{"formula": "GeAs2", "sg": "Pbam", "case": "As monovacancy", "xc": "the study of a defect in HSE06 (with r2SCAN+rVV10's lattice and size correction)", "HSE06-calculated depth of the deepest arsenic vacancy defect level, measured from the nearer of the VBM and CBM [eV]": 0.65, "depth of the defect donor level from the conduction band edge (HSE06 hybrid functional) [eV]": 1.07}